Calculated properties

When the reaction Si2H6(g) + H* → SiH3* + SiH4(g) (exchange with a surface group; the molecule's Si atom gives one of its own H atoms to the leaving group, and takes the surface's) at a surface Si atom on H-covered Si(001)-2×1, strained by −3.0% in its plane (2.22 nm² cell) is calculated with transition-state theory on HSE06-D3(BJ)//r²SCAN+rVV10 (remark: not checked against measurements), the log10 of the reaction rate per free site in s⁻¹ from the gas at 1 Torr and 400 °C is -8.0, the log10 of the reaction rate per free site in s⁻¹ from the gas at 1 Torr and 600 °C is -5.5, the log10 of the reaction rate per free site in s⁻¹ from the gas at 1 Torr and 800 °C is -3.9, the log10 of the reaction rate per free site in s⁻¹ from the gas at 1 Torr and 1000 °C is -2.8, the log10 of the rate constant in s⁻¹ from the adsorbed state at 400 °C is -0.7 and the log10 of the rate constant in s⁻¹ from the adsorbed state at 600 °C is 2.4.